Relaxed structures from a DFT study of interstitial La at the perfect screw dislocation in Si (Fd-3m)

They can include metastable forms and reference structures, such as a clean host or a free molecule. Learned potentials proposed many of the starting structures, and made any amorphous part.

The defect in the dipole's cell (LaSi576, charge +1), relaxed in r2SCAN:
577
Lattice="20.3435 -18.8596 1.9249 19.8426 18.8596 -1.9245 0 0 15.3992" pbc="T T T"
Si 28.893 9.811 -0.955
Si 13.283 8.979 -0.708
Si 26.66 9.067 -0.738
Si 13.278 6.619 -0.638
Si 15.505 9.775 -0.556
Si 24.414 13.012 -0.575
Si 17.761 5.877 -0.466
Si 24.437 5.925 -0.539
Si 19.978 6.685 -0.455
Si 19.974 9.04 -0.495
Si 22.195 9.846 -0.537
Si 15.505 12.132 -0.519
Si 22.192 12.204 -0.482
Si 17.724 12.936 -0.442
Si 17.785 3.523 -0.327
Si 17.703 15.29 -0.301
Si 19.914 16.106 -0.283
Si 26.68 -0.4 0.042
Si 15.728 0.36 -0.036
Si 39.06 0.387 0.013
Si 19.847 18.457 -0.035
Si 32.487 0.32 0.076
Si 5.602 0.442 0.086
Si 24.632 -3.516 0.398
Si 13.501 -2.814 0.358
Si 30.552 -0.913 0.434
Si 5.489 2.786 0.361
Si 34.527 3.467 0.42
Si 11.318 -3.705 0.644
Si 26.854 -2.716 0.557
Si 28.767 0.533 0.606
Si 32.3 2.658 0.571
Si 7.72 3.509 0.608
Si 11.307 -6.025 0.72
Si 7.713 5.883 0.701
Si 29.167 -6.664 0.837
Si 30.017 6.66 0.849
Si 30.021 9.022 0.921
Si 9.056 -6.689 1.045
Si 9.928 6.651 1.044
Si 9.931 9.014 0.963
Si 27.769 5.97 1.144
Si 31.403 -5.947 1.178
Si 27.755 3.637 1.232
Si 12.171 9.743 1.192
Si 25.545 9.852 1.23
Si 31.391 -3.58 1.325
Si 12.203 2.677 1.345
Si 14.41 5.842 1.332
Si 25.546 12.216 1.298
Si 6.766 -2.665 1.381
Si 16.63 6.646 1.434
Si 23.319 6.709 1.395
Si 16.628 9.002 1.385
Si 23.318 9.066 1.369
Si 18.848 9.806 1.429
Si 14.393 12.907 1.402
Si 4.547 -3.486 1.503
Si 25.557 2.785 1.521
Si 14.424 3.485 1.482
Si 21.099 5.906 1.476
Si 18.843 12.161 1.475
Si 21.06 12.969 1.465
Si 33.61 -2.786 1.563
Si 10.286 -0.552 1.603
Si 18.906 2.736 1.631
Si 21.115 3.551 1.607
Si 21.034 15.322 1.611
Si 16.768 -0.435 1.947
Si 23.316 -0.39 1.915
Si 33.629 -0.444 1.941
Si 2.197 0.417 1.912
Si 12.404 0.353 1.88
Si 18.97 0.385 1.893
Si 25.479 0.435 1.851
Si 6.682 -0.34 2.03
Si 35.811 0.364 1.985
Si 19.161 -16.122 2.191
Si 21.373 -15.306 2.207
Si 21.269 -3.546 2.206
Si 16.826 -2.787 2.182
Si 21.351 -12.951 2.336
Si 19.086 -6.705 2.337
Si 21.304 -5.899 2.346
Si 14.615 -3.593 2.288
Si 23.478 -2.729 2.255
Si 35.677 2.708 2.29
Si 4.364 3.574 2.287
Si 16.885 -12.223 2.381
Si 23.57 -12.148 2.408
Si 16.876 -9.865 2.427
Si 23.57 -9.79 2.439
Si 19.098 -9.061 2.382
Si 14.63 -5.949 2.42
Si 14.661 -13.029 2.478
Si 25.8 -6.627 2.511
Si 10.155 -2.775 2.512
Si 12.414 -9.097 2.625
Si 25.791 -8.984 2.574
Si 12.416 -6.748 2.631
Si 28.058 -3.493 2.581
Si 31.157 3.506 2.603
Si 28.04 -5.861 2.698
Si 8.815 2.866 2.654
Si 31.154 5.865 2.711
Si 8.714 0.56 2.934
Si 28.895 9.826 2.9
Si 7.937 -5.868 3.037
Si 28.728 0.647 3.031
Si 11.061 5.846 3.038
Si 32.53 -6.772 3.112
Si 28.9 2.945 3.133
Si 26.656 6.716 3.127
Si 26.663 9.074 3.127
Si 7.948 -3.499 3.157
Si 30.258 -2.733 3.185
Si 11.062 3.481 3.18
Si 13.291 6.614 3.223
Si 13.294 8.967 3.154
Si 24.433 5.936 3.316
Si 15.511 9.774 3.298
Si 22.192 9.841 3.308
Si 15.513 12.131 3.334
Si 24.41 13 3.264
Si 24.438 3.582 3.44
Si 17.754 5.87 3.382
Si 19.973 6.679 3.391
Si 19.971 9.035 3.353
Si 22.189 12.198 3.364
Si 17.73 12.934 3.413
Si 34.723 -3.597 3.476
Si 3.399 -2.718 3.486
Si 15.559 2.7 3.469
Si 17.775 3.514 3.52
Si 36.937 -2.788 3.572
Si 22.229 2.77 3.551
Si 17.708 15.288 3.554
Si 19.917 16.106 3.574
Si 3.247 -0.378 3.824
Si 20.071 -0.406 3.844
Si 26.7 -0.34 3.753
Si 15.6 0.357 3.825
Si 22.249 0.42 3.812
Si 13.377 -0.461 3.929
Si 36.933 -0.439 3.854
Si 5.411 0.436 3.899
Si 32.517 0.36 3.913
Si 39.122 0.384 3.872
Si 19.871 18.455 3.854
Si 22.497 -16.094 4.107
Si 17.942 -3.574 4.122
Si 20.149 -2.757 4.097
Si 18.045 -15.338 4.153
Si 24.632 -3.491 4.237
Si 13.489 -2.805 4.208
Si 30.385 -0.54 4.172
Si 5.476 2.794 4.212
Si 18.016 -12.984 4.285
Si 24.69 -12.932 4.336
Si 20.235 -12.178 4.271
Si 20.224 -9.822 4.309
Si 22.446 -9.019 4.348
Si 15.754 -6.729 4.333
Si 22.438 -6.661 4.295
Si 17.971 -5.928 4.255
Si 34.534 3.49 4.272
Si 13.545 -12.237 4.447
Si 15.76 -9.084 4.368
Si 24.661 -5.853 4.388
Si 26.852 -2.669 4.351
Si 32.313 2.684 4.419
Si 26.913 -12.152 4.504
Si 13.542 -9.886 4.507
Si 26.915 -9.798 4.515
Si 11.258 -3.529 4.459
Si 7.66 3.683 4.494
Si 11.268 -5.904 4.556
Si 7.672 6.001 4.566
Si 29.158 -6.693 4.681
Si 30.017 6.666 4.7
Si 29.145 -9.05 4.758
Si 9.935 9.019 4.813
Si 30.022 9.026 4.771
Si 9.052 -6.67 4.902
Si 9.925 6.662 4.89
Si 31.406 -6.018 5
Si 27.781 5.953 5.031
Si 12.173 9.745 5.044
Si 31.405 -3.694 5.068
Si 27.765 3.606 5.122
Si 25.532 9.872 5.078
Si 6.774 -2.696 5.202
Si 12.213 2.647 5.225
Si 14.411 5.829 5.194
Si 23.309 6.718 5.245
Si 16.63 8.997 5.238
Si 23.312 9.073 5.219
Si 25.534 12.225 5.151
Si 4.553 -3.503 5.342
Si 14.433 3.467 5.346
Si 21.093 5.91 5.326
Si 16.632 6.639 5.288
Si 18.852 9.804 5.282
Si 18.85 12.161 5.329
Si 14.393 12.91 5.251
Si 21.068 12.971 5.317
Si 33.591 -2.805 5.396
Si 25.556 2.803 5.369
Si 8.691 0.531 5.455
Si 18.9 2.738 5.478
Si 21.109 3.556 5.455
Si 21.044 15.327 5.461
Si 25.573 0.452 5.638
Si 6.572 -0.372 5.736
Si 23.381 -0.375 5.746
Si 18.957 0.387 5.725
Si 16.771 -0.436 5.754
Si 33.645 -0.449 5.768
Si 2.223 0.415 5.819
Si 35.824 0.355 5.806
Si 12.3 0.322 5.876
Si 19.175 -16.125 6.04
Si 16.822 -2.786 6.024
Si 21.385 -15.314 6.056
Si 14.613 -3.595 6.135
Si 21.273 -3.536 6.055
Si 23.483 -2.716 6.098
Si 35.684 2.696 6.127
Si 4.363 3.573 6.144
Si 21.358 -12.958 6.185
Si 16.89 -12.212 6.233
Si 19.101 -9.053 6.234
Si 19.089 -6.698 6.19
Si 21.308 -5.891 6.195
Si 14.668 -13.013 6.335
Si 23.577 -12.156 6.259
Si 16.88 -9.856 6.279
Si 23.567 -9.801 6.287
Si 25.786 -6.659 6.348
Si 14.633 -5.949 6.262
Si 12.411 -9.086 6.45
Si 25.793 -9.021 6.416
Si 12.41 -6.73 6.435
Si 28.01 -3.514 6.382
Si 8.823 2.755 6.362
Si 31.13 3.481 6.449
Si 28.011 -5.879 6.528
Si 10.165 -2.884 6.506
Si 31.139 5.852 6.56
Si 30.354 -0.577 6.661
Si 28.891 9.824 6.748
Si 10.267 -0.579 6.783
Si 7.92 -5.863 6.894
Si 30.252 -2.895 6.912
Si 11.044 5.846 6.882
Si 32.532 -6.772 6.957
Si 7.918 -3.498 7.035
Si 28.888 2.823 7.016
Si 11.031 3.478 7.003
Si 26.638 6.76 6.961
Si 13.286 8.972 7.009
Si 26.651 9.1 6.971
Si 13.28 6.614 7.073
Si 15.507 9.772 7.148
Si 24.417 13.007 7.126
Si 17.763 5.876 7.237
Si 24.428 5.949 7.162
Si 19.981 6.684 7.247
Si 19.977 9.039 7.207
Si 22.197 9.846 7.164
Si 15.508 12.13 7.182
Si 22.194 12.204 7.219
Si 34.719 -3.592 7.31
Si 3.419 -2.72 7.332
Si 15.58 2.702 7.33
Si 24.431 3.597 7.282
Si 17.726 12.934 7.262
Si 36.931 -2.788 7.421
Si 22.226 2.775 7.398
Si 17.789 3.523 7.377
Si 17.703 15.289 7.401
Si 19.914 16.105 7.42
Si 26.576 -0.391 7.621
Si 22.256 0.422 7.637
Si 13.57 -0.453 7.749
Si 3.381 -0.377 7.696
Si 20.059 -0.402 7.686
Si 36.903 -0.439 7.696
Si 32.359 0.296 7.674
Si 15.734 0.362 7.671
Si 39.084 0.387 7.718
Si 19.846 18.456 7.678
Si 5.604 0.441 7.789
Si 28.657 0.584 7.761
Si 20.148 -2.753 7.945
Si 22.496 -16.091 7.969
Si 18.049 -15.342 7.997
Si 17.938 -3.567 7.971
Si 18.018 -12.988 8.131
Si 20.235 -12.182 8.117
Si 22.431 -6.669 8.143
Si 17.966 -5.923 8.105
Si 24.618 -3.514 8.077
Si 13.504 -2.812 8.06
Si 5.489 2.786 8.063
Si 34.523 3.458 8.101
Si 24.693 -12.931 8.196
Si 20.223 -9.827 8.157
Si 15.755 -9.083 8.219
Si 22.444 -9.024 8.196
Si 15.746 -6.726 8.185
Si 24.652 -5.87 8.228
Si 26.829 -2.7 8.183
Si 32.301 2.635 8.234
Si 13.53 -12.231 8.296
Si 11.32 -3.701 8.345
Si 7.72 3.51 8.309
Si 26.907 -12.134 8.402
Si 13.527 -9.866 8.354
Si 26.909 -9.785 8.39
Si 11.309 -6.019 8.421
Si 7.713 5.885 8.402
Si 29.149 -6.684 8.516
Si 30.018 6.677 8.547
Si 29.144 -9.045 8.607
Si 30.025 9.034 8.622
Si 9.057 -6.679 8.747
Si 9.928 6.653 8.745
Si 9.929 9.017 8.662
Si 31.392 -5.99 8.828
Si 31.402 -3.654 8.877
Si 27.75 3.71 8.921
Si 27.762 6.027 8.86
Si 12.161 9.769 8.895
Si 25.543 9.861 8.945
Si 12.204 2.678 9.047
Si 14.411 5.842 9.04
Si 25.546 12.222 9.007
Si 6.767 -2.666 9.082
Si 16.632 6.646 9.136
Si 23.317 6.716 9.103
Si 16.629 9.003 9.088
Si 23.318 9.072 9.074
Si 18.85 9.806 9.131
Si 14.386 12.913 9.098
Si 4.549 -3.489 9.204
Si 33.587 -2.806 9.236
Si 25.562 2.834 9.204
Si 14.425 3.485 9.188
Si 21.101 5.908 9.181
Si 18.844 12.161 9.178
Si 21.061 12.968 9.168
Si 10.286 -0.55 9.304
Si 18.911 2.736 9.336
Si 21.12 3.552 9.313
Si 21.032 15.322 9.313
Si 25.473 0.48 9.468
Si 23.322 -0.375 9.613
Si 33.543 -0.448 9.563
Si 35.766 0.345 9.637
Si 2.196 0.416 9.62
Si 12.405 0.354 9.582
Si 18.981 0.387 9.609
Si 16.777 -0.433 9.657
Si 6.683 -0.34 9.733
Si 19.167 -16.122 9.892
Si 21.376 -15.305 9.909
Si 21.271 -3.54 9.904
Si 16.83 -2.786 9.885
Si 23.481 -2.718 9.941
Si 21.352 -12.951 10.036
Si 19.088 -6.703 10.037
Si 21.307 -5.895 10.044
Si 14.619 -3.59 9.99
Si 35.665 2.69 9.973
Si 4.365 3.576 9.989
Si 16.884 -12.225 10.079
Si 23.57 -12.148 10.108
Si 16.876 -9.866 10.126
Si 23.568 -9.79 10.137
Si 19.099 -9.06 10.082
Si 14.634 -5.945 10.121
Si 14.66 -13.036 10.17
Si 25.789 -6.628 10.197
Si 28.019 -3.49 10.214
Si 10.156 -2.773 10.214
Si 28.726 0.607 10.175
Si 12.417 -9.09 10.326
Si 25.788 -8.984 10.27
Si 12.419 -6.742 10.332
Si 31.163 3.488 10.254
Si 28.024 -5.862 10.372
Si 30.674 -0.545 10.412
Si 8.815 2.868 10.355
Si 31.154 5.851 10.397
Si 8.714 0.562 10.635
Si 28.896 9.826 10.604
Si 7.937 -5.865 10.74
Si 30.267 -2.82 10.717
Si 28.921 2.868 10.747
Si 11.06 5.85 10.738
Si 32.51 -6.734 10.806
Si 26.66 6.72 10.849
Si 26.664 9.078 10.844
Si 7.949 -3.497 10.859
Si 11.061 3.484 10.88
Si 13.286 6.63 10.923
Si 13.285 8.989 10.855
Si 24.437 5.939 11.022
Si 15.508 9.781 10.997
Si 22.192 9.841 11.014
Si 15.505 12.138 11.032
Si 24.41 13.003 10.97
Si 24.45 3.584 11.141
Si 17.755 5.87 11.085
Si 19.973 6.68 11.095
Si 19.971 9.036 11.055
Si 22.189 12.198 11.067
Si 17.724 12.939 11.111
Si 34.712 -3.591 11.155
Si 3.399 -2.719 11.188
Si 15.561 2.697 11.171
Si 17.776 3.514 11.222
Si 36.924 -2.784 11.269
Si 26.719 -0.318 11.343
Si 22.242 2.771 11.258
Si 17.697 15.294 11.251
Si 19.909 16.109 11.272
Si 3.248 -0.378 11.529
Si 36.873 -0.435 11.539
Si 15.6 0.355 11.528
Si 22.298 0.422 11.536
Si 19.849 18.458 11.548
Si 13.377 -0.461 11.63
Si 20.105 -0.403 11.561
Si 5.411 0.437 11.602
Si 32.455 0.371 11.596
Si 39.081 0.382 11.57
Si 22.497 -16.093 11.809
Si 18.035 -15.346 11.849
Si 17.95 -3.573 11.824
Si 20.16 -2.755 11.802
Si 24.617 -3.486 11.934
Si 13.49 -2.805 11.909
Si 5.477 2.796 11.913
Si 18.012 -12.99 11.982
Si 24.692 -12.929 12.036
Si 20.232 -12.18 11.971
Si 20.224 -9.822 12.009
Si 22.448 -9.016 12.048
Si 15.756 -6.73 12.033
Si 22.441 -6.656 11.994
Si 17.974 -5.927 11.956
Si 26.842 -2.661 12.004
Si 34.527 3.477 11.961
Si 13.543 -12.245 12.138
Si 15.76 -9.087 12.067
Si 24.669 -5.85 12.084
Si 32.292 2.691 12.098
Si 26.915 -12.145 12.204
Si 13.541 -9.892 12.203
Si 26.915 -9.788 12.212
Si 11.259 -3.528 12.16
Si 7.661 3.688 12.194
Si 11.268 -5.903 12.257
Si 7.674 6.008 12.266
Si 29.149 -6.67 12.362
Si 30.025 6.642 12.391
Si 29.146 -9.035 12.454
Si 9.934 9.034 12.51
Si 30.022 9.009 12.468
Si 9.053 -6.669 12.605
Si 9.925 6.673 12.588
Si 31.375 -5.935 12.688
Si 31.384 -3.572 12.731
Si 27.809 5.876 12.717
Si 12.161 9.792 12.737
Si 27.809 3.489 12.806
Si 25.533 9.872 12.787
Si 6.775 -2.695 12.903
Si 12.212 2.648 12.923
Si 14.409 5.831 12.887
Si 16.628 9.001 12.936
Si 23.314 9.068 12.923
Si 25.534 12.226 12.856
Si 14.385 12.918 12.95
Si 4.553 -3.501 13.044
Si 14.43 3.468 13.041
Si 21.094 5.909 13.027
Si 16.63 6.642 12.985
Si 23.312 6.711 12.951
Si 18.85 9.807 12.98
Si 18.846 12.164 13.025
Si 21.066 12.973 13.016
Si 33.596 -2.804 13.092
La 29.179 -0.48 13.109
Si 25.575 2.79 13.066
Si 8.692 0.533 13.154
Si 18.904 2.736 13.179
Si 21.114 3.554 13.157
Si 21.042 15.329 13.158
Si 6.574 -0.371 13.436
Si 18.963 0.385 13.426
Si 25.697 0.447 13.356
Si 33.548 -0.468 13.47
Si 16.775 -0.439 13.453
Si 23.466 -0.383 13.47
Si 2.209 0.416 13.516
Si 35.75 0.354 13.501
Si 12.296 0.322 13.574
Si 19.164 -16.126 13.739
Si 16.823 -2.789 13.724
Si 21.378 -15.314 13.755
Si 14.613 -3.598 13.834
Si 21.284 -3.535 13.759
Si 23.503 -2.722 13.818
Si 35.663 2.697 13.83
Si 4.362 3.576 13.843
Si 21.357 -12.958 13.884
Si 16.884 -12.218 13.931
Si 19.101 -9.054 13.934
Si 19.093 -6.698 13.891
Si 21.315 -5.89 13.898
Si 14.661 -13.024 14.028
Si 23.577 -12.153 13.958
Si 16.878 -9.86 13.978
Si 23.57 -9.795 13.987
Si 14.632 -5.953 13.961
Si 12.41 -9.096 14.148
Si 25.8 -9.012 14.117
Si 12.409 -6.738 14.134
Si 25.791 -6.646 14.054
Si 27.993 -3.505 14.114
Si 8.823 2.756 14.06
Si 28.029 -5.88 14.23
Si 10.164 -2.884 14.205
Si 31.137 3.454 14.155
Si 31.135 5.834 14.261
Si 10.265 -0.579 14.482
Si 7.92 -5.864 14.596
Si 11.044 5.849 14.578
Si 26.655 6.714 14.644
Si 32.505 -6.708 14.66
Si 7.918 -3.498 14.736
Si 30.257 -2.939 14.68
Si 28.933 2.678 14.737
Si 11.03 3.48 14.701
Si 34.708 -3.589 15.022
Si 3.416 -2.717 15.03
Si 15.578 2.701 15.025
Si 24.445 3.569 14.989
Si 36.922 -2.782 15.122
Si 22.232 2.767 15.097
Si 22.279 0.416 15.333
Si 13.565 -0.456 15.444
Si 3.379 -0.375 15.389
Si 20.073 -0.406 15.378
Si 36.866 -0.433 15.393
Si 20.15 -2.756 15.646
Si 22.494 -16.09 15.667
Si 18.036 -15.346 15.697
Si 17.938 -3.569 15.67
Si 18.011 -12.991 15.83
Si 20.231 -12.184 15.816
Si 22.437 -6.668 15.846
Si 17.965 -5.926 15.805
Si 24.694 -12.928 15.895
Si 20.223 -9.828 15.857
Si 15.752 -9.089 15.918
Si 22.445 -9.024 15.897
Si 15.745 -6.731 15.884
Si 24.662 -5.871 15.942
Si 13.528 -12.245 15.996
Si 26.91 -12.128 16.102
Si 13.523 -9.877 16.052
Si 26.915 -9.776 16.092
Si 29.15 -9.031 16.308
